Calculations on Pb2CdCa4 [R-3m, #166] with r2SCAN yield a B_0 of 33 GPa.